Calculated properties

When Nb2MoPt intermetallic (P4/mmm, tetragonal) (using the Nb2MoCu cell parameters) is calculated with PBEsol, the ab-plane ρ × λ is 7.859 10⁻¹⁶ Ω m² and the c-axis resistivity–mean free path product is 5.922 10⁻¹⁶ Ω m².

When VTa intermetallic (P4/nmm, tetragonal) is calculated with r2SCAN, the ab-plane ρ × λ is 4.342 10⁻¹⁶ Ω m² and the c-axis resistivity–mean free path product is 5.452 10⁻¹⁶ Ω m².

When IrAu3 (I4/mmm) (on the lattice of IrPt3) is calculated with r2SCAN, the ab-plane ρ × λ is 8.557 10⁻¹⁶ Ω m² and the c-axis resistivity–mean free path product is 12.54 10⁻¹⁶ Ω m².

When Ca2Pd intermetallic (I4/mmm, tetragonal) is calculated with PBEsol, the ab-plane ρ × λ is 20.48 10⁻¹⁶ Ω m², the c-axis resistivity–mean free path product is 15.87 10⁻¹⁶ Ω m², the Poisson's ratio (Hill) is 0.272, the polycrystalline longitudinal sound velocity is 3.818 km/s, the polycrystalline shear wave velocity is 2.137 km/s and the θ_D from elastic constants is 235.1 K.

We ran r2SCAN on the strontium iridium germanide SrIrGe2 (R-3m, rhombohedral) and found that its ab-plane ρ × λ is 11.86 10⁻¹⁶ Ω m² and its c-axis resistivity–mean free path product is 76.99 10⁻¹⁶ Ω m².

We ran r2SCAN on D022 Al3Ti (I4/mmm, tetragonal) and found that its ab-plane ρ × λ is 13.94 10⁻¹⁶ Ω m² and its c-axis resistivity–mean free path product is 15.06 10⁻¹⁶ Ω m².

When SrGa2 (P6/mmm) is calculated with r2SCAN, the ab-plane ρ × λ is 17.09 10⁻¹⁶ Ω m² and the c-axis resistivity–mean free path product is 38.39 10⁻¹⁶ Ω m².

We ran PBEsol on HfAgZn intermetallic (P4/nmm, tetragonal) and found that its ab-plane ρ × λ is 12.70 10⁻¹⁶ Ω m², its c-axis resistivity–mean free path product is 14.88 10⁻¹⁶ Ω m², its Poisson's ratio (Hill) is 0.336, its polycrystalline longitudinal sound velocity is 3.940 km/s, its polycrystalline shear wave velocity is 1.957 km/s and its θ_D from elastic constants is 252.8 K.

We ran PBEsol on ZrV2Ru3 intermetallic (P4/mmm, tetragonal) and found that its ab-plane ρ × λ is 8.756 10⁻¹⁶ Ω m², its c-axis resistivity–mean free path product is 12.74 10⁻¹⁶ Ω m², its Poisson's ratio (Hill) is 0.349, its polycrystalline longitudinal sound velocity is 5.932 km/s, its polycrystalline shear wave velocity is 2.858 km/s and its θ_D from elastic constants is 392.7 K.

We ran PBEsol on Y2HfN3 (P-3m1) and found that its ab-plane ρ × λ is 14.51 10⁻¹⁶ Ω m², its c-axis resistivity–mean free path product is 18.95 10⁻¹⁶ Ω m², its Poisson's ratio (Hill) is 0.207, its polycrystalline longitudinal sound velocity is 6.965 km/s, its polycrystalline shear wave velocity is 4.235 km/s and its θ_D from elastic constants is 590.4 K.

When SrTiPt (P4/nmm) is calculated with PBEsol, the ab-plane ρ × λ is 11.13 10⁻¹⁶ Ω m², the Poisson's ratio (Hill) is 0.299, the polycrystalline longitudinal sound velocity is 3.466 km/s, the polycrystalline shear wave velocity is 1.854 km/s and the θ_D from elastic constants is 213.3 K.

We ran PBEsol on SiW (P4/nmm, tetragonal) and found that its ab-plane ρ × λ is 26.17 10⁻¹⁶ Ω m² and its c-axis resistivity–mean free path product is 25.12 10⁻¹⁶ Ω m².

When Ta2AlC (R3m) (on the lattice of V2AlC) is calculated with r2SCAN, the ab-plane ρ × λ is 9.617 10⁻¹⁶ Ω m² and the c-axis resistivity–mean free path product is 45.15 10⁻¹⁶ Ω m².

When VAu intermetallic (P4/mmm, tetragonal) (using the VPt cell parameters) is calculated with r2SCAN, the ab-plane ρ × λ is 5.209 10⁻¹⁶ Ω m² and the c-axis resistivity–mean free path product is 9.345 10⁻¹⁶ Ω m².

When the zirconium silver silicide Zr2AgSi (P4/mmm, tetragonal) is calculated with r2SCAN, the ab-plane ρ × λ is 8.977 10⁻¹⁶ Ω m² and the c-axis resistivity–mean free path product is 30.23 10⁻¹⁶ Ω m².

We ran r2SCAN on RuNi2Cu intermetallic (P-6m2, hexagonal) and found that its ab-plane ρ × λ is 6.247 10⁻¹⁶ Ω m² and its c-axis resistivity–mean free path product is 6.981 10⁻¹⁶ Ω m².